Simulation summary

Calculations on Ni3Sn4 (C2/m, monoclinic) with GGA-PBEsol yield an electronic DOS in a window of about ±0.2 eV centered on the Fermi energy of 0.397 states/eV per atom. With GGA-PBEsol, we obtain for As substituting for O (site 5 of 6) in TaNbO5 (P2/m) (5% As) a maximum site-projected spin moment of 0.364 Bohr magnetons.